formula; symmetry; system; theory; remark; result
La6MnZnN2; I4/mmm; +2.4% biaxial strain in the (110) plane, other dimensions held; PBEsol; -; "N(E) within ~0.2 eV of EF 1.022 states/eV per atom; spin polarisation near the Fermi level -8.13 %; max. atomic spin moment ms 3.954 μB; strain energy per atom 10.37 meV per atom; average in-plane stress (tensile positive) 2.761 GPa"
POF; P21; -; mTASK; -; theoretical bandgap energy 5.86 eV
ZnAg2; Fmmm; -; optB88-vdW; -; average volume per atom 16.9 Å³ per atom
AgLaSrSe3; Cmcm; -; r²SCAN; -; lowest optical phonon frequency at Γ (imaginary shown as negative) 40.05 1/cm
ordered Cd0.5Hg0.5Se; Cm; -; Stillinger-Weber (force field); -; lowest optical phonon frequency at Γ (imaginary shown as negative) 53.23 1/cm
ordered Sn0.25Ge0.75C; Amm2; -; SevenNet-l3i5 (machine-learned potential); -; average volume per atom 13.7 Å³ per atom
Ag2MgBa3; P4/mmm; -; r²SCAN; -; N(E) within ~0.4 eV of EF 0.885 states/eV per atom
Pd4Ta; I4/m; -; LDA; -; N(E) within ~0.2 eV of EF 0.825 states/eV per atom
Al5Rh3Ru2; P4/mmm; -; r²SCAN; -; average volume per atom 13.2 Å³ per atom
TaPtS3Se; P3m1; -; HSE06+D3(BJ); -; theoretical bandgap energy 0.00 eV
Zn4PbSSe4; I-4m2; -; LDA; doubtful: it includes the strain energy of another functional's geometry; E_f -0.55 eV/atom
Pb2Sn2Se2TeS; Cm; -; PBEsol; -; K0 53 GPa
ScGeSb; P4/nmm; -; r²SCAN; -; E_f -0.55 eV/atom
ScLiS2; P-3m1; -; PET-OMat-S+D3(BJ) (machine-learned potential); -; "direction-averaged lattice contribution to the thermal conductivity at 300 K 6.369 W/(m·K); κph(300 K) perpendicular to the c axis 8.015 W/(m·K); lattice thermal conductivity in the c direction at 300 K 3.076 W/(m·K); isotropic average of the lattice thermal conductivity tensor at 300 K in the absence of isotopic disorder 6.441 W/(m·K)"
W5TaTi2; C2/m; biaxial ε∥ = +3%, (001) plane; PET-OMAD-S (machine-learned potential); -; average volume per atom 16.2 Å³ per atom
Ag2AsGaO4; P-3m1; -; MS-B86bl; doubtful; directional harmonic mean hole mass ⟨1/mh*⟩⁻¹ 2.880 m_e
Rh2Cd3AuZn6; I4mm; -; PBEsol; -; average volume per atom 15.5 Å³ per atom
Li3PTe4; P-43m; -; HSE06; -; lowest optical phonon frequency at Γ (imaginary shown as negative) 42.94 1/cm
MgSc2GeN4; I-42m; on the lattice of MgSc2SiN4; PBEsol; -; "lowest optical phonon frequency at Γ (imaginary shown as negative) 227.3 1/cm; mean clamped-ion dielectric constant 6.002; zero-frequency electronic refractive index (directional average) 2.450; Δn (ne − no) 0.028"
rhombohedral aluminium carbide; -; biaxial ε∥ = -1%, (10-10) plane; DD-r2SCANH; -; theoretical smallest direct gap 3.090 eV
Ti8CN; Fm-3m; -; HISS; -; "N(E) within ~0.4 eV of EF 0.872 states/eV per atom; polycrystalline shear modulus in the Voigt-Reuss-Hill approximation 74.30 GPa; Young's modulus (Voigt–Reuss–Hill average) 195.9 GPa; highest phonon frequency at q = 0 for the cell used in the calculation 616.6 1/cm; excess enthalpy over a mechanical mixture of Pm-3m Ti4N and Pm-3m Ti4C -6.108 meV per atom; Poisson's ratio (Voigt–Reuss–Hill average) 0.318"
V6Mo3MnCr2; Cmmm; -; AM05; -; N(E) within ~0.4 eV of EF 0.794 states/eV per atom
Al2TaHf; Cmmm; same cell size and shape as TiTaAl2; WC; -; "N(E) within ~0.2 eV of EF 0.536 states/eV per atom; average electron speed at the Fermi level 5.181 10⁵ m/s"
Tl2MgTe4; R-3m; -; r2SCAN+D3(BJ); -; "crystal density 6.365 g/cm³; mean NN distance 2.842 Å; a-axis lattice constant 4.442 Å; lattice parameter c 43.20 Å; average Te-site bond length (first coordination sphere) 2.903 Å"
AlGa2B2P5; Cm; -; r2SCAN+D3(BJ); -; average electron effective mass 0.33 m_e
Ti4N; Pm-3m; -; r²SCAN; -; K0 166 GPa
Zr2HfCa3Sb6; Cm; -; HSE06; -; E_f -0.87 eV/atom
ordered Sn1.5Si0.5Pb3; R3m; -; PBEsol; -; E_f 0.28 eV/atom
Sr2Ir2AlSi; P4mm; -; PBEsol; -; N(E) within ~0.4 eV of EF 0.482 states/eV per atom
AuZr; P4/nmm; -; HSE06; -; E_f -0.58 eV/atom
ordered Sr0.5Ca0.5O; I41/amd; -; vdW-DF-C09; -; K0 110 GPa
WSeTe; C2/m; -1% biaxial strain in the (100) plane; rVV10; -; lowest optical phonon frequency at Γ (imaginary shown as negative) 96.09 1/cm